Computed values

eta2-AlCu, Bi on the Al site (next to 5 Al and 6 Cu), 1/15 substitution by r²SCAN => lattice parameter along the a axis 12.14 Å, unit cell dimension b 4.107 Å, lattice parameter c 6.974 Å, doped-site bond distance d_avg, averaged over the 11 nearest neighbours 2.885 Å, volume change per atom 3.595 %
Hf4MoC5 (space group R-3m), Zr substituting for Hf (site 1 of 2), 1 in 16 by r²SCAN (remark: doubtful: the cells may differ in a second way, such as a distortion that only some of them made, so their differences needn't come from the stated change) => lattice parameter along the a axis 3.247 Å, lattice parameter c 39.60 Å, doped-site bond distance d_avg, averaged over the 6 nearest neighbours 2.337 Å, volume change per atom 0.502 %
BaPd₂SnSb (space group #11) by r²SCAN => lattice parameter along the a axis 4.724 Å, unit cell dimension b 4.706 Å, lattice parameter c 10.95 Å, crystallographic density D_x 8.056 g/cc, average distance from each atom to its closest neighbor 2.850 Å, lattice parameter β (conventional cell) 90.71 °
ZrNiCuSi₂ (space group #119), Y on the Zr site, 1/5 substitution by r²SCAN => lattice parameter along the a axis 3.776 Å, lattice parameter c 9.889 Å, doped-site bond distance d_avg, averaged over the 16 nearest neighbours 3.024 Å, volume change per atom 1.718 %
TaCo₄Ag (space group #216), Au on the Ag site, 1/4 substitution by PBEsol => lattice parameter along the a axis 6.631 Å, doped-site bond distance d_avg, averaged over the 16 nearest neighbours 2.779 Å, volume change per atom 0.069 %
Zn₆SSe₅ (space group #25) by HSE06 => lattice parameter along the a axis 4.000 Å, unit cell dimension b 12.00 Å, lattice parameter c 5.648 Å
La₃N₂S (space group #164) by r²SCAN => lattice parameter along the a axis 3.832 Å, lattice parameter c 9.791 Å, crystallographic density D_x 6.358 g/cc, average distance from each atom to its closest neighbor 2.666 Å, closest atom–atom distance 2.575 Å
W₄STe₇ (space group #156), I on the Te site (site 1 of 7), 1/28 substitution by r2SCAN+rVV10 => lattice parameter along the a axis 3.493 Å, lattice parameter c 27.89 Å, doped-site bond distance d_avg, averaged over the 3 nearest neighbours 2.760 Å, volume change per atom -0.114 %